formula; space group; case; functional; computed lowest direct band-gap energy E_dir [eV]
triclinic MgSc2Se2Te2; P1; in the MgGa2Se2Te2 lattice; HSE06; 2.480